Simulation summary

As measured, unstrained SiC (cubic, F-43m) has a smallest direct gap of 6.0 eV (300 K). PBE+D3(BJ) predicts that 8H-SiC (space group P63mc) (-0.75% biaxial strain in the (0001) plane) has a calculated smallest direct gap of 3.079 eV.

PET-OMAD-S (machine-learned potential) gives PtAlMo6 (space group Pm-3) a volume per atom of 15.1 Å³ per atom.